Relaxed structures from a DFT study of these cases:
- the reaction Zr(acac)2* + F* + Hacac(g) → Zr(acac)3* + HF(g) at a top Zr atom (originally bonded to 6 F; already out on the surface, 6.4 Å from its lattice site) on fluorinated monoclinic ZrO2(-111), with 18.0 F per nm²
- the reaction Zr(acac)3* + F* → Zr vacancy + ZrF(acac)3(g) at a top Zr atom (originally bonded to 6 F; already out on the surface, 6.4 Å from its lattice site) on fluorinated monoclinic ZrO2(-111), with 18.0 F per nm²
- the reaction Zr* + 4 F* → Zr vacancy + ZrF4(g) at a top Zr atom (originally bonded to 6 F; already out on the surface, 6.4 Å from its lattice site) on fluorinated monoclinic ZrO2(-111), with 18.0 F per nm²
- the reaction Zr* + 4 F* + 3 Hacac(g) → Zr vacancy + ZrF(acac)3(g) + 3 HF(g) at a top Zr atom (originally bonded to 6 F; already out on the surface, 6.4 Å from its lattice site) on fluorinated monoclinic ZrO2(-111), with 18.0 F per nm²
- the reaction Zr(acac)2* + F* + Sn(acac)2(g) → Zr(acac)3* + SnF(acac)(g) at a top Zr atom (originally bonded to 6 F; already out on the surface, 6.4 Å from its lattice site) on fluorinated monoclinic ZrO2(-111), with 18.0 F per nm²
- the reaction Zr* + 4 F* + 3 Sn(acac)2(g) → Zr vacancy + ZrF(acac)3(g) + 3 SnF(acac)(g) at a top Zr atom (originally bonded to 6 F; already out on the surface, 6.4 Å from its lattice site) on fluorinated monoclinic ZrO2(-111), with 18.0 F per nm²
- a top Zr atom (originally bonded to 6 F; already out on the surface, 6.4 Å from its lattice site) carrying 2 acac (the surface has 2 F fewer) on fluorinated monoclinic ZrO2(-111), with 18.0 F per nm²
- a top Zr atom (originally bonded to 6 F; already out on the surface, 6.4 Å from its lattice site) carrying 3 acac (the surface has 3 F fewer) on fluorinated monoclinic ZrO2(-111), with 18.0 F per nm²

They can include metastable forms and reference structures, such as a clean host or a free molecule. Learned potentials proposed many of the starting structures, and made any amorphous part.

A slab (C15F45H21O54Zr36), relaxed in r2SCAN+rVV10 with the first 48 atoms held:
171
Lattice="11.9703 0 0 -4.9808 11.1149 0 0 0 30" pbc="T T F"
F 9.416 1.998 6.005
F 3.769 5.708 6.004
F -1.879 9.416 6
F 6.556 1.361 6.582
F 0.907 5.067 6.582
F 7.224 8.771 6.582
F 2.499 2.951 6.812
F 8.819 6.657 6.812
F 3.168 10.36 6.813
F -0.054 2.424 6.918
F 6.268 6.127 6.92
F 0.618 9.832 6.919
F 1.662 0.015 7.116
F 7.983 3.722 7.116
F 2.332 7.427 7.116
F 10.669 0.321 7.457
F 5.018 4.027 7.457
F -0.633 7.733 7.457
Zr 9.733 2.516 7.792
Zr 4.082 6.221 7.793
Zr -1.568 9.925 7.79
O 4.276 0.652 7.855
O -1.375 4.358 7.854
O 4.945 8.062 7.856
Zr 6.382 0.217 8.083
Zr 0.73 3.923 8.081
Zr 7.05 7.628 8.082
Zr 3.832 2.529 8.253
Zr -1.818 6.235 8.253
Zr 4.502 9.94 8.254
F 8.421 0.907 8.529
F 2.77 4.612 8.528
F -2.88 8.319 8.529
Zr 0.496 0.382 8.725
Zr 6.815 4.087 8.724
Zr 1.165 7.793 8.724
F 1.828 2.098 8.913
F 8.149 5.802 8.914
F 2.499 9.507 8.915
O 5.924 2.207 8.965
O 0.273 5.912 8.964
O 6.593 9.617 8.966
O -0.662 2.122 9.224
O 5.658 5.827 9.225
O 0.008 9.533 9.225
O 8.57 3.279 9.473
O 2.92 6.984 9.473
O -2.73 10.69 9.473
O 3.842 2.957 10.212
O -1.801 6.657 10.194
O 4.524 10.404 10.197
O 6.667 0.228 10.54
O 1.014 3.938 10.542
O 7.32 7.65 10.518
O 0.223 0.306 10.831
O 6.548 4.007 10.839
O 0.903 7.711 10.842
Zr -0.103 5.727 11.134
Zr 6.217 9.441 11.141
Zr 5.541 2.033 11.156
O 4.247 0.459 11.285
Zr -0.26 2.358 11.293
O -1.391 4.154 11.325
Zr 6.027 6.073 11.332
O 4.908 7.873 11.263
Zr 0.391 9.787 11.358
Zr 2.968 7.257 11.506
Zr -2.687 10.977 11.543
O 9.754 1.744 11.648
Zr 8.616 3.569 11.55
O 4.066 5.44 11.583
O -1.566 9.15 11.586
Zr -2.871 7.583 11.746
Zr 8.453 0.154 11.774
Zr 2.823 3.821 11.823
O 1.767 1.9 12.095
O 8.067 5.633 12.051
O 2.468 9.317 12.08
O 7.317 1.964 12.34
O -3.984 9.388 12.343
O 1.673 5.677 12.358
O 4.54 2.914 12.737
O -1.19 6.616 12.664
O 5.141 10.272 12.692
F -0.183 2.69 13.379
O 6.008 6.412 13.425
O 0.497 10.173 13.428
O 3.3 7.418 13.633
O -2.283 11.094 13.642
O 8.767 3.757 13.661
O -3.235 7.434 13.879
O 8.13 0.07 13.997
O 2.444 3.754 13.969
F 0.754 7.607 14.043
Zr 7.731 5.488 14.161
Zr 2.185 9.234 14.18
O 0.191 0.125 14.278
Zr 1.475 1.715 14.298
Zr 7.761 2.179 14.515
F 0 5.26 14.475
Zr 2.035 5.77 14.499
O 6.503 3.866 14.623
F 6.297 8.842 14.613
Zr -3.54 9.48 14.588
F 5.716 1.404 14.731
Zr -1.27 6.973 14.658
Zr 5.256 10.881 14.697
Zr 4.54 3.459 14.84
F 9.843 1.74 14.872
O -1.461 8.95 14.969
O 4.021 5.4 15.111
Zr 4.923 7.182 15.112
Zr -0.683 10.826 15.148
F 3.373 1.757 15.269
F 4.014 9.217 15.316
F 9.384 5.621 15.523
F 6.714 6.288 15.825
F 2.412 7.402 15.831
F 1.175 9.858 15.816
F 0.76 2.391 15.935
F -2.823 10.917 15.968
F -3.785 8.554 16.271
F 7.769 1.993 16.433
F 1.569 5.008 16.36
F -0.245 6.859 16.468
F 5.616 10.733 16.601
F 4.765 3.283 16.749
F 4.504 0.115 17.013
O 4.877 7.493 17.138
H 8.302 5.393 17.785
Zr 0.809 5.901 18.121
H 7.485 7.852 18.097
H 2.913 9.895 18.114
H -0.097 0.765 18.218
H 8.036 3.678 18.207
H 1.558 1.422 18.297
H 9.959 2.25 18.319
C 5.459 7.25 18.266
H 6.368 9.16 18.343
C -1.352 3.104 18.389
C -1.906 4.373 18.406
O -1.187 5.449 18.42
O 2.909 5.827 18.36
O 1.086 7.962 18.404
H 1.31 10.548 18.377
C 0.028 2.881 18.538
C 8.587 4.582 18.457
O 0.884 3.824 18.605
C 0.551 1.492 18.704
C 6.589 8.137 18.652
C 2.129 10.019 18.869
H 3.846 3.37 19.143
C 3.904 5.456 19.051
C 5.092 6.204 19.101
C 1.676 8.665 19.292
H 8.318 4.899 19.469
H 6.79 8.086 19.72
H 2.52 10.602 19.7
H 0.596 1.262 19.775
C 3.784 4.202 19.853
H 5.774 5.975 19.909
O 0.898 6.07 20.25
H 2.807 4.14 20.331
H 4.589 4.101 20.579
C 1.883 8.192 20.594
C 1.438 6.941 21.017
H 2.352 8.847 21.314
H 2.184 5.635 22.514
C 1.567 6.534 22.452
H 0.581 6.267 22.837
H 2.002 7.317 23.069

A slab (C15F45H21O54Zr36), relaxed in r2SCAN+rVV10 with the first 48 atoms held:
171
Lattice="11.9703 0 0 -4.9808 11.1149 0 0 0 30" pbc="T T F"
F 9.416 1.998 6.005
F 3.769 5.708 6.004
F -1.879 9.416 6
F 6.556 1.361 6.582
F 0.907 5.067 6.582
F 7.224 8.771 6.582
F 2.499 2.951 6.812
F 8.819 6.657 6.812
F 3.168 10.36 6.813
F -0.054 2.424 6.918
F 6.268 6.127 6.92
F 0.618 9.832 6.919
F 1.662 0.015 7.116
F 7.983 3.722 7.116
F 2.332 7.427 7.116
F 10.669 0.321 7.457
F 5.018 4.027 7.457
F -0.633 7.733 7.457
Zr 9.733 2.516 7.792
Zr 4.082 6.221 7.793
Zr -1.568 9.925 7.79
O 4.276 0.652 7.855
O -1.375 4.358 7.854
O 4.945 8.062 7.856
Zr 6.382 0.217 8.083
Zr 0.73 3.923 8.081
Zr 7.05 7.628 8.082
Zr 3.832 2.529 8.253
Zr -1.818 6.235 8.253
Zr 4.502 9.94 8.254
F 8.421 0.907 8.529
F 2.77 4.612 8.528
F -2.88 8.319 8.529
Zr 0.496 0.382 8.725
Zr 6.815 4.087 8.724
Zr 1.165 7.793 8.724
F 1.828 2.098 8.913
F 8.149 5.802 8.914
F 2.499 9.507 8.915
O 5.924 2.207 8.965
O 0.273 5.912 8.964
O 6.593 9.617 8.966
O -0.662 2.122 9.224
O 5.658 5.827 9.225
O 0.008 9.533 9.225
O 8.57 3.279 9.473
O 2.92 6.984 9.473
O -2.73 10.69 9.473
O 3.842 2.957 10.212
O -1.801 6.657 10.195
O 4.525 10.404 10.198
O 6.667 0.228 10.54
O 1.014 3.938 10.541
O 7.32 7.651 10.518
O 0.223 0.305 10.831
O 6.547 4.007 10.839
O 0.902 7.711 10.843
Zr -0.103 5.727 11.134
Zr 6.217 9.441 11.141
Zr 5.541 2.033 11.155
O 4.247 0.459 11.285
Zr -0.261 2.358 11.292
O -1.391 4.154 11.325
Zr 6.027 6.073 11.333
O 4.908 7.872 11.263
Zr 0.391 9.787 11.358
Zr 2.968 7.257 11.506
Zr -2.686 10.976 11.542
O 9.754 1.744 11.648
Zr 8.616 3.569 11.551
O 4.067 5.44 11.583
O -1.566 9.151 11.585
Zr -2.871 7.583 11.747
Zr 8.454 0.154 11.774
Zr 2.824 3.821 11.822
O 1.767 1.9 12.095
O 8.067 5.632 12.052
O 2.469 9.317 12.079
O 7.317 1.964 12.34
O -3.984 9.388 12.345
O 1.673 5.677 12.357
O 4.54 2.914 12.737
O -1.189 6.616 12.664
O 5.141 10.271 12.694
F -0.185 2.688 13.379
O 6.008 6.413 13.425
O 0.497 10.173 13.427
O 3.299 7.417 13.632
O -2.285 11.094 13.643
O 8.767 3.757 13.661
O -3.236 7.433 13.879
O 8.13 0.07 13.997
O 2.444 3.754 13.968
F 0.755 7.606 14.045
Zr 7.73 5.488 14.162
Zr 2.185 9.234 14.179
O 0.192 0.125 14.285
Zr 1.474 1.716 14.296
Zr 7.761 2.178 14.515
F 0 5.258 14.472
Zr 2.035 5.769 14.498
O 6.502 3.866 14.625
F 6.298 8.843 14.622
Zr -3.538 9.479 14.588
F 5.716 1.403 14.731
Zr -1.27 6.972 14.66
Zr 5.256 10.881 14.699
Zr 4.54 3.458 14.84
F 9.842 1.74 14.872
O -1.459 8.949 14.965
O 4.021 5.398 15.109
Zr 4.921 7.181 15.114
Zr -0.683 10.825 15.148
F 3.371 1.755 15.269
F 4.012 9.217 15.316
F 9.383 5.62 15.524
F 6.711 6.287 15.827
F 2.417 7.399 15.832
F 1.175 9.855 15.815
F 0.761 2.392 15.933
F -2.819 10.909 15.972
F -3.772 8.543 16.27
F 7.768 1.99 16.433
F 1.569 5.005 16.358
F -0.244 6.856 16.467
F 5.606 10.735 16.605
F 4.761 3.282 16.75
F 4.506 0.116 17.012
O 4.874 7.493 17.139
H 8.315 5.415 17.801
Zr 0.818 5.898 18.122
H 7.476 7.873 18.056
H 2.914 9.901 18.099
H -0.093 0.766 18.201
H 8.045 3.689 18.176
H 1.563 1.419 18.297
H 9.964 2.253 18.297
C 5.463 7.245 18.263
C -1.345 3.105 18.376
C -1.897 4.375 18.402
O -1.177 5.45 18.429
O 2.918 5.817 18.354
O 1.096 7.96 18.4
H 6.354 9.159 18.366
H 1.309 10.544 18.371
C 0.034 2.88 18.531
C 8.596 4.586 18.452
O 0.89 3.821 18.606
C 6.594 8.132 18.645
C 0.552 1.489 18.695
C 2.134 10.02 18.859
C 3.914 5.445 19.044
H 3.861 3.36 19.128
C 5.1 6.195 19.095
C 1.69 8.664 19.284
H 8.323 4.874 19.472
H 6.823 8.057 19.706
H 2.526 10.605 19.687
H 0.588 1.255 19.765
C 3.797 4.189 19.842
H 5.786 5.964 19.899
O 0.919 6.07 20.249
H 2.82 4.123 20.32
H 4.602 4.088 20.567
C 1.907 8.192 20.584
C 1.465 6.941 21.011
H 2.381 8.847 21.3
C 1.606 6.534 22.445
H 2.225 5.636 22.502
H 0.623 6.266 22.837
H 2.044 7.318 23.059

A slab (C15F45H21O54Zr36), relaxed in r2SCAN+rVV10 with the first 48 atoms held:
171
Lattice="11.9703 0 0 -4.9808 11.1149 0 0 0 30" pbc="T T F"
F 9.416 1.998 6.005
F 3.769 5.708 6.004
F -1.879 9.416 6
F 6.556 1.361 6.582
F 0.907 5.067 6.582
F 7.224 8.771 6.582
F 2.499 2.951 6.812
F 8.819 6.657 6.812
F 3.168 10.36 6.813
F -0.054 2.424 6.918
F 6.268 6.127 6.92
F 0.618 9.832 6.919
F 1.662 0.015 7.116
F 7.983 3.722 7.116
F 2.332 7.427 7.116
F 10.669 0.321 7.457
F 5.018 4.027 7.457
F -0.633 7.733 7.457
Zr 9.733 2.516 7.792
Zr 4.082 6.221 7.793
Zr -1.568 9.925 7.79
O 4.276 0.652 7.855
O -1.375 4.358 7.854
O 4.945 8.062 7.856
Zr 6.382 0.217 8.083
Zr 0.73 3.923 8.081
Zr 7.05 7.628 8.082
Zr 3.832 2.529 8.253
Zr -1.818 6.235 8.253
Zr 4.502 9.94 8.254
F 8.421 0.907 8.529
F 2.77 4.612 8.528
F -2.88 8.319 8.529
Zr 0.496 0.382 8.725
Zr 6.815 4.087 8.724
Zr 1.165 7.793 8.724
F 1.828 2.098 8.913
F 8.149 5.802 8.914
F 2.499 9.507 8.915
O 5.924 2.207 8.965
O 0.273 5.912 8.964
O 6.593 9.617 8.966
O -0.662 2.122 9.224
O 5.658 5.827 9.225
O 0.008 9.533 9.225
O 8.57 3.279 9.473
O 2.92 6.984 9.473
O -2.73 10.69 9.473
O 3.84 2.961 10.21
O -1.798 6.667 10.198
O 4.532 10.408 10.204
O 6.667 0.223 10.54
O 1.014 3.941 10.534
O 7.333 7.667 10.53
O 0.229 0.304 10.833
O 6.544 4.008 10.838
O 0.902 7.711 10.845
Zr -0.103 5.729 11.141
Zr 5.54 2.033 11.153
O 4.906 7.874 11.232
Zr 6.216 9.442 11.15
O 4.244 0.459 11.283
Zr -0.263 2.362 11.284
O -1.39 4.152 11.313
Zr 6.033 6.079 11.327
Zr 0.399 9.786 11.362
Zr 8.615 3.567 11.545
Zr 2.966 7.252 11.507
Zr -2.682 10.983 11.539
O 4.075 5.436 11.588
O -1.567 9.158 11.593
O 9.761 1.736 11.651
Zr 8.456 0.149 11.782
Zr 2.82 3.832 11.819
Zr -2.866 7.585 11.754
O 8.077 5.633 12.036
O 1.762 1.909 12.095
O 2.486 9.313 12.076
O 7.317 1.958 12.32
O 1.666 5.664 12.363
O -3.976 9.406 12.387
O 4.513 2.894 12.734
O -1.207 6.597 12.684
O 5.169 10.245 12.722
F -0.187 2.708 13.377
O 6.042 6.478 13.395
O 0.533 10.208 13.414
O 8.767 3.746 13.635
O 3.308 7.389 13.603
O 2.677 0.006 13.668
O -3.255 7.45 13.892
O 8.144 0.085 13.993
O 2.438 3.773 13.985
F 0.772 7.615 13.962
Zr 7.739 5.482 14.143
Zr 2.203 9.221 14.178
Zr 1.471 1.762 14.287
O 0.221 0.139 14.358
Zr 7.761 2.186 14.499
O 6.478 3.879 14.521
F 0.008 5.272 14.535
Zr 2.028 5.798 14.535
Zr -3.475 9.485 14.578
F 5.713 1.411 14.715
Zr -1.288 6.982 14.679
Zr 5.272 10.924 14.72
F 9.851 1.778 14.827
Zr 4.533 3.462 14.823
O -1.423 8.991 14.818
F 6.448 8.88 14.916
O 4.014 5.401 15.134
Zr 4.932 7.179 15.084
Zr -0.646 10.848 15.133
F 4.086 9.216 15.217
F 3.355 1.746 15.296
F 9.417 5.537 15.442
F 6.73 6.259 15.796
F 2.467 7.505 15.772
F 1.199 9.884 15.801
F 0.801 2.442 15.944
F -2.793 10.788 16.043
F -0.053 7.11 16.306
F 7.763 2.102 16.412
O -3.207 8.137 16.441
F 1.603 5.191 16.477
F 5.358 10.909 16.649
F 4.876 3.22 16.699
F 4.522 0.087 17.01
F 4.889 7.468 16.993
H -4.464 10.084 17.491
C 8.214 8.06 17.587
H 6.265 8.869 17.821
O -1.525 6.07 17.992
C 7.299 9.159 18.021
H -0.092 1.623 18.129
Zr 0.544 6.098 18.137
O 1.213 8.065 18.327
H 3.2 9.751 18.266
H 1.701 10.664 18.297
H 5.027 5.498 18.375
C 8.335 6.967 18.481
H 1.535 1.02 18.551
C -2.655 6 18.604
C 1.272 3.138 18.746
O 0.386 4.065 18.652
C 0.756 1.738 18.803
C 2.64 3.388 18.847
H 3.316 2.546 18.864
H 9.139 3.922 18.894
O 2.469 5.741 18.935
C 2.356 10.031 18.904
C 3.177 4.671 18.971
H 7.39 9.33 19.094
H 5.187 3.938 19.215
C 4.639 4.876 19.186
H 7.536 6.918 19.211
C 1.611 8.802 19.289
C 9.121 4.827 19.509
H 0.407 1.534 19.821
H 2.712 10.59 19.766
H 8.179 4.871 20.05
H 4.782 5.438 20.113
H -2.008 4.754 20.202
O 0.084 6.531 20.166
C 1.33 8.488 20.624
C 0.549 7.393 20.991
H 1.669 9.162 21.396
C 0.178 7.167 22.423
H -0.91 7.13 22.509
H 0.556 6.192 22.737
H 0.57 7.939 23.081
